{"formula": "cubic HfFeCu2", "sg": "No. 225", "xc": "r2SCAN", "largest atomic magnetic moment [Bohr magnetons]": 2.91, "magnetization [T]": 0.51, "unsigned degree of spin polarisation at EF [%]": 13, "E(lowest non-FM order) − E(FM) [meV per magnetic atom]": 35}
{"formula": "LaMnNi2", "sg": "Cmcm", "xc": "r2SCAN", "largest atomic magnetic moment [Bohr magnetons]": 3.55, "magnetization [T]": 0.00, "unsigned degree of spin polarisation at EF [%]": 0.00, "E(lowest non-FM order) − E(FM) [meV per magnetic atom]": -5}
{"formula": "tetragonal ordered ZnTe0.5Se0.5", "sg": "No. 115", "xc": "r2SCAN+rVV10", "density [g cm⁻³]": 5.56, "energy above the lowest-energy combination of other phases [meV atom⁻¹]": 25, "energy of cohesion [eV/atom]": 2.80}
{"formula": "orthorhombic V2SiO4", "sg": "No. 62", "xc": "r2SCAN+U", "bulk elastic modulus [GPa]": 143}
{"formula": "cubic Mo3Co2BeC", "sg": "No. 227", "xc": "r2SCAN, harmonic", "r2SCAN frequency of the lowest optical mode at Γ (negative values denote imaginary frequencies) [cm^-1]": 117, "maximum Γ-point phonon frequency ω_max (r²SCAN, no non-analytic term correction) [cm^-1]": 671, "lowest cell-doubling phonon frequency (r2SCAN, negative if imaginary) [cm^-1]": 92, "phonon ω_min (r2SCAN, negative if imaginary, else 0) [cm^-1]": 0, "phonon cutoff frequency from r2SCAN [cm^-1]": 672, "r2SCAN phonon frequency averaged over all modes [cm^-1]": 295}
{"formula": "orthorhombic ZnGaSnSb3", "sg": "No. 21", "xc": "r2SCAN+rVV10", "volume [Å³/atom]": 30}
{"formula": "beta-cobalt sulphate", "experiment": "ordered moment 3.8 μB (β, for Co, 4.2 K)", "xc": "r2SCANh", "largest atomic magnetic moment [Bohr magnetons]": 2.60, "magnetization [T]": 0.00, "E(lowest non-FM order) − E(FM) [meV per magnetic atom]": -7}
{"formula": "tetragonal Ti5Mn3C", "sg": "No. 123", "xc": "r2SCAN", "remark": "the magnetic order is undecided", "magnetic moment per atom [μB per atom]": 0.2}